Cr (Im-3m): calculated and measured properties

Shear modulus: calculated: HSEsol 117 GPa; DFT (LDA) 134.3 GPa; SevenNet-l3i5 (machine-learned potential) 87.68 GPa; PET-OMAD-S (machine-learned potential) 92.89 GPa; DFT-PBE 126.6 GPa; r2SCAN+rVV10 127 GPa; DFT-r2SCAN 128.9 GPa; DFT-PBEsol 134.2 GPa; DFT-HSE06 100 GPa; PET-OMat-S (machine-learned potential) 117.9 GPa; r2SCAN+D4 125 GPa; MS2 146 GPa; vdW-DF2 111 GPa; rev-vdW-DF2 130 GPa | measured: 115.4 GPa
Poisson's ratio: calculated: vdW-DF2 0.225; DFT (LDA) 0.305; r2SCANh 0.105; DFT-PBE 0.291; RPBE 0.166; DFT-PBEsol 0.296; DFT-HSE06 0.09; DFT-r2SCAN 0.285; r2SCAN+D4 0.09; optB86b-vdW 0.247; r2SCAN+D3 0.09; BEEF-vdW 0.185; LAK 0.116; HSE06+D3 0.107 | measured: 0.21 (isotropic)